DFT-r2SCAN predicts that As3AlN3P (space group P3m1) has a heat of formation of 0.25 eV/atom.

DFT-PBEsol gives Cs₂KCo₃Se₆ (cesium potassium cobalt selenide) (space group C2/m) (+2.4% biaxial strain parallel to (100)) a mean atomic volume of 22.6 Å3/atom.

GW (G0W0@PBEsol) gives BiSbTe5 (space group Cm) (-3% uniaxial strain along [010], other dimensions held) a calculated band gap E_g of 0.63 eV.

MACE-MPA-0 (machine-learned potential) gives MoIr5 (space group Cmmm) a bulk elastic modulus of 371 GPa.

AM05 predicts that Sr₂Y intermetallic (space group R3̄m) has a heat of formation of 0.19 eV/atom.

DFT-HSE06 gives Au₂STe (space group Cmc2₁) (remark: doubtful: it relaxed to a cell whose proportions differ from the given one's by over 8%) a density of states N(E) averaged over approximately E_F ± 0.4 eV of 0.136 states/eV per atom.

rVV10 predicts that Sn2Hg2SeTe3 (space group R3m) has a density of states N(E) averaged over approximately E_F ± 0.2 eV of 0.416 states/eV per atom.

DFT-HSE06 predicts that RbK₂TlBr₄ (rubidium potassium thallium bromide) (space group P2/m) (+3.6% (001) biaxial strain, out-of-plane dimension fixed) has a calculated band gap E_g of 4.67 eV.

PBEsol+D4 gives BaLaNO (space group R3m) (remark: doubtful: the cell's symmetry or starting geometry may have kept it from a lower structure) a calculated band gap E_g of 0.81 eV.

DFT (LDA) gives BaAg₂Si₂ (barium silver silicide) (space group I4/mmm) a density of states N(E) averaged over approximately E_F ± 0.2 eV of 0.356 states/eV per atom.

r2SCAN-L predicts that Ge5Si (space group P3m1) (+0.8% uniaxial strain along [0001]) has a mean atomic volume of 22.7 Å3/atom.

PET-OMat-S (machine-learned potential) predicts that Zr₃Rh₆Fe₂Co intermetallic (space group C2/m) (remark: not the ground state) has a bulk elastic modulus of 135 GPa.

DFT-PBEsol predicts that monoclinic Cu2GeS3 (space group Cc) (-1.5% biaxial strain in the (001) plane) has a mean atomic volume of 17.6 Å3/atom.

DFT-HSE06 gives Ba₂LaBiO₆ (barium lanthanum bismuth oxide) (space group C2/m) a calculated band gap E_g of 3.66 eV. Measurements on Ba2LaBiO6 (C2/m) find an optical gap of 1.77 eV (monoclinic double perovskite, powder, diffuse reflectance).

PBEsol+DMFT predicts that SnMoS₄ (tin molybdenum sulfide) (space group R3m) has a largest long-lived d-shell local moment in the paramagnetic state of 0.000 μB and a largest instantaneous d-shell magnetic moment of 1.758 μB.

DFT-r2SCAN gives CSY₂ (space group R3m) an electron effective mass m* of 0.29 mₑ.